DFT results

| formula | space group | method | E_form [eV/atom] |
|---|---|---|---|
| tetragonal Cs₄S₄V | P4₂/nmc | r2SCAN+rVV10 | -1.39 |